DFT results

* Y2HfN3 [I4/mmm]: r²SCAN Y 4d projected DOS at the Fermi level (states/eV per Y atom) 0.25, Hf 5d projected DOS at the Fermi level (states/eV per Hf atom) 0.35, N 2p projected DOS at the Fermi level (states/eV per N atom) 0.059